DFT results

Task: estimate the r2SCAN result for the W<sub>B</sub> defect in monoclinic Al<sub>7</sub>BN<sub>8</sub> in Cm (ordered alloy) (remark: the spin is unsure).
Answer: μ_W in the PAW sphere at defect charge state q = -1 2.75 Bohr magnetons